| Compound | Space group | Case | Method | Remark | Substitutional energy [eV] |
|---|---|---|---|---|---|
| HfTiSi2 | Pmn21 | Al substituting for Si (next to 3 Hf, 2 Si and 4 Ti), 1 in 16 | r2SCAN+SOC | doubtful: it includes the strain energy of another functional's geometry | 0.74 |
| S4 Sn1 Ti1 | P3m1, trigonal | In-for-Sn substitution (In_Sn), site fraction 1/4 | PBE+D3(BJ) | doubtful | 0.75 |
| Ga3 In1 Se4 | P3m1, trigonal | Sn-for-In substitution (Sn_In), site fraction 1/4 | LDA | doubtful: it includes the strain energy of another functional's geometry | 1.16 |
| B20 CoSi | - | Ge-for-Si substitution (Ge_Si), site fraction 1/16 | PET-OMat-S (machine-learned potential) | - | 0.99 |
| Ruddlesden–Popper Sr3Ti2O7 | I4/mmm | Ca substituting for Sr (12-fold site), 1 in 6 | PBE | - | 0.32 |
| NbReSi | P31m | Al substituting for Si (6-fold site), 1 in 9 | r2SCAN+SOC | doubtful: it includes the strain energy of another functional's geometry | 0.67 |
| Sn3S4Se2 | - | P substituting for S (site 2 of 4) in a sheet, 1 in 12 | PBE | doubtful: it includes the strain energy of another functional's geometry | 2.00 |
| Hg1 Mg2 | Pnma, orthorhombic | Al-for-Hg substitution (Al_Hg), site fraction 1/8 | LDA | doubtful: it includes the strain energy of another functional's geometry | 1.35 |
| C4 Nb1 Si3 | P3m1, trigonal | Ta-for-Nb substitution (Ta_Nb), site fraction 1/4 | LDA | doubtful: it includes the strain energy of another functional's geometry | -0.35 |
| Au5Sb | R32 | Sn substituting for Sb, 1 in 4 | SCAN | doubtful: it includes the strain energy of another functional's geometry | -0.48 |
| sulphotsumoite (Bi₃Te₂S) | - | P-for-S substitution (P_S), site fraction 1/6 | PBE+D3(BJ) | - | 1.31 |
| Si3 Sn1 | P2₁/m, monoclinic | Ga-for-Sn substitution (Ga_Sn), site fraction 1/8 | AM05 | doubtful: it includes the strain energy of another functional's geometry | -0.74 |
| InSb-I | - | Cd-for-In substitution (Cd_In), site fraction 1/16 | PBE+D3(BJ) | doubtful: it includes the strain energy of another functional's geometry | 0.41 |
| C1 Ge3 Si6 Sn2 | P1, triclinic | Sb-for-Ge substitution (Sb_Ge) (next to 1 Ge, 1 Si and 2 Sn), site fraction 1/12 | PBEsol | - | 0.64 |
| β-Si₃N₄ | - | Ge-for-Si substitution (Ge_Si), site fraction 1/12 | PW91 | doubtful: it includes the strain energy of another functional's geometry | 2.60 |
| N3 Sc2 V1 | P-3m1, trigonal | Cd-for-vanadium substitution (Cd_V), site fraction 1/4 | LDA | - | 5.22 |
| In2Ga2SSe3 | P3m1 | P substituting for S, 1 in 4 | PBE+D3(BJ) | - | 1.49 |
| Al1 Ga1 Se4 Zn1 | I-4, tetragonal | Cd-for-Ga substitution (Cd_Ga), site fraction 1/5 | LDA | doubtful: it includes the strain energy of another functional's geometry | 1.39 |
| La3 Si2 | P4/mbm, tetragonal | As-for-Si substitution (As_Si), site fraction 1/12 | PET-OMat-S (machine-learned potential) | - | -1.17 |
| O8 Si3 Sn1 | Immm, orthorhombic | In-for-Sn substitution (In_Sn), site fraction 1/4 | WC | doubtful: it includes the strain energy of another functional's geometry | 1.94 |
| Te1 Zn1 | F-43m, cubic | Ag-for-Zn substitution (Ag_Zn), site fraction 1/16 | MACE-MPA-0+D3(BJ) (machine-learned potential) | - | 0.99 |
| Ga2SbAs | Pmm2 | Te substituting for As (site 2 of 2), 1 in 6 | RPBE | doubtful: it includes the strain energy of another functional's geometry | 0.36 |
| Pt1 S1 Se3 Sn1 | P3m1, trigonal | P-for-Se substitution (P_Se) (site 1 of 3), site fraction 1/12 | PBE+rVV10L | doubtful: it includes the strain energy of another functional's geometry | 0.58 |
| In1 N2 Sc1 | Pmm2, orthorhombic | Pb-for-In substitution (Pb_In) (site 1 of 3), site fraction 1/6 | LAK | doubtful: it includes the strain energy of another functional's geometry | 2.81 |
| Al1 Ga5 N3 P3 | P3m1, trigonal | Si-for-N substitution (Si_N) (next to 3 Al and 1 Ga), site fraction 1/9 | MACE-MPA-0 (machine-learned potential) | - | 2.11 |
| Al1 N3 Sc1 Y1 | P3m1, trigonal | C-for-N substitution (C_N) (next to 3 Al and 3 Sc), site fraction 1/12 | vdW-DF-cx | doubtful: it includes the strain energy of another functional's geometry | 4.22 |
| Se2 Ta1 | - | P-for-Se substitution (P_Se) in a sheet, site fraction 1/24 | SevenNet-l3i5 (machine-learned potential) | - | 0.76 |
| In1 N3 Sc2 | Immm, orthorhombic | Ge-for-N substitution (Ge_N) (site 1 of 2), site fraction 1/15 | PBE | - | 5.39 |
| rutile GeO₂ | P4₂/mnm, tetragonal | Ga-for-Ge substitution (Ga_Ge), site fraction 1/8 | SevenNet-0 (machine-learned potential) | - | 1.24 |
| S3 Se1 Sn2 | Ima2, orthorhombic | Bi-for-Sn substitution (Bi_Sn) (next to 4 S and 2 Se), site fraction 1/8 | RPBE | doubtful: it includes the strain energy of another functional's geometry | 0.85 |
| S1 Se1 W1 | P-1, triclinic | Bi-for-Se substitution (Bi_Se) (site 1 of 2), site fraction 1/8 | PET-OMat-S+D3(BJ) (machine-learned potential) | - | 1.94 |
| defect chalcopyrite ZnGa₂S₄ | I-4, tetragonal | Sb-for-Zn substitution (Sb_Zn), site fraction 1/5 | PBEsol+D3 | doubtful: it includes the strain energy of another functional's geometry | 3.73 |